When substitutional Re in Nb (space group Im3̄m) is calculated with LAK + defect scattering theory, the residual resistivity increase per at.% of defects, dilute limit is 1.15 μΩ cm per at.%.
We ran r2SCAN+rVV10 on HF on the fluorinated α-Al₂O₃ (11̄02) face with 8.2 on-top F and 8.2 bridging F per square nanometre (adsorbed as the whole molecule, 0.82 per square nanometre) (remark: not checked against measurements; partly dissociated, with a bond stretched by over 18%; the surface is metastable, as it has a lower form; a bond of the surface opens) and found that its adsorption energy E_ads (negative = exothermic) is -1.49 eV.
We ran ωB97X-D3(BJ) on gaseous RuFCl2⁺ (triplet, cation of: dichlorofluororuthenium) (remark: a ground state's spin is unsure) and found that its interatomic distance d(Ru-F) is 1.750 Å, its centre-to-ligand Ru–Cl distance is 2.084 Å, its bond angle ∠(Cl–Ru–Cl) is 110 degrees and its bond angle ∠(Cl–Ru–F) is 125 degrees.
When fluorine trapped by the gold vacancy in intermetallic AuAl₂ (space group Fm3̄m) is calculated with PBEsol on rescaled r2SCAN geometries (remark: not checked against measurements), the log₁₀(N_vac/N_host) for a trapped F fraction of 0.5 at T = 100 °C is -24.5, the log₁₀(N_vac/N_host) for a trapped F fraction of 0.5 at T = 400 °C is -13.7 and the log₁₀(N_vac/N_host) for a trapped F fraction of 0.5 at T = 800 °C is -8.6.